First-principles data

[r2SCAN+rVV10] α-cristobalite SiO2(101) surface with 4.9 single silanol groups per nm², band of the skeletal bend at Si bonded to C and three O (mixed with the skeletal bend at C bonded to two C and Si; skeletal bend at CH bonded to two C; one mode per cell) at the reacting site after the step O-H* + SiPh(OMe)3 → O-SiPh(OMe)2* + MeOH, 1.6 nm² cell (remark: not checked against measurements; the product may have lower forms): out-of-plane IR intensity per cell = 0.2 km/mol